vdW-DF2 run on tetragonal Ta5W4Ru [P4/mmm] finished: density of states within about 0.4 eV of the Fermi energy = 0.581 states/eV per atom
DFT-HSE06 run on hexagonal CaMg3 [P6_3/mmc] finished: density of states within about 0.2 eV of the Fermi energy = 0.494 states/eV per atom